Computed values

Calculations on orthorhombic EuBeF4 [#63] with GGA-PBE yield a mass density of 4.18 g cm⁻³, an energy above the convex hull of competing phases of 30 meV atom⁻¹ and a cohesive energy per atom of 5.22 eV per atom.
Calculations on Ti2Rh [I4/mcm] with GGA-PBE yield a mass density of 6.63 g cm⁻³, an energy above the convex hull of competing phases of 188 meV atom⁻¹, a cohesive energy per atom of 5.87 eV per atom and an electronic density of states at the Fermi level N(EF) of 1.98 per eV per atom. In the lab, Ti2Rh (phase not stated) shows a density of 6.76 g/cm³.
With r²SCAN, we obtain for tetragonal Ni10H [#83] a mass density of 9.10 g cm⁻³, an energy above the convex hull of competing phases of 22 meV atom⁻¹, a cohesive energy per atom of 4.42 eV per atom and an electronic density of states at the Fermi level N(EF) of 1.24 per eV per atom.
With r²SCAN, we obtain for orthorhombic Ba4CoO5 [#71] a mass density of 6.14 g cm⁻³, an energy above the convex hull of competing phases of 35 meV atom⁻¹, a cohesive energy per atom of 5.17 eV per atom and an electronic density of states at the Fermi level N(EF) of 0.17 per eV per atom.
With r²SCAN, we obtain for monoclinic Mn2NH2 [#12] a mass density of 5.22 g cm⁻³, a cohesive energy per atom of 3.40 eV per atom and an electronic density of states at the Fermi level N(EF) of 0.093 per eV per atom.
With r²SCAN, we obtain for orthorhombic Fe5O6F2 [#44] a mass density of 4.62 g cm⁻³, an energy above the convex hull of competing phases of 93 meV atom⁻¹ and a cohesive energy per atom of 5.00 eV per atom.
With r²SCAN, we obtain for rhombohedral ordered Ta0.5Nb1.5O3 [#148] a mass density of 6.75 g cm⁻³, an energy above the convex hull of competing phases of -28 meV atom⁻¹ and a cohesive energy per atom of 7.07 eV per atom.
Calculations on orthorhombic LaIrSe3 [#62] with r²SCAN yield a mass density of 8.37 g cm⁻³ and a cohesive energy per atom of 4.94 eV per atom.
Calculations on CaMn2F6 [C2/m] with r²SCAN yield a mass density of 4.03 g cm⁻³, an energy above the convex hull of competing phases of 33 meV atom⁻¹ and a cohesive energy per atom of 4.84 eV per atom.
Calculations on tetragonal TiTa2VC4 [#139] with r²SCAN yield a mass density of 10.10 g cm⁻³, a cohesive energy per atom of 7.71 eV per atom and an electronic density of states at the Fermi level N(EF) of 0.28 per eV per atom.
Calculations on orthorhombic bromine trichloride [#71] (no spin) with GGA-PBE yield a mass density of 1.89 g cm⁻³ and a cohesive energy per atom of 1.41 eV per atom.
Calculations on monoclinic tungsten trioxide [#11] with r2SCAN+D4 yield a mass density of 7.71 g cm⁻³ and an energy above the convex hull of competing phases of 76 meV atom⁻¹. Experimentally, WO3 (P21/c) has a density of 7.16 g/cm³ (crystalline, approximate).